Calculated properties

Crystal; Symmetry; Theory; Absorption of a small sphere in water (400 to 700 nm) [μm²/μm³]; Absorption of a small sphere in water (700 to 1350 nm) [μm²/μm³]
Zr4InN; P2/m; DFT-r2SCAN; 15; 5.2
Ca3Ir2Zn3 intermetallic; Cmcm, #63; DFT-r2SCAN; 18; 5.6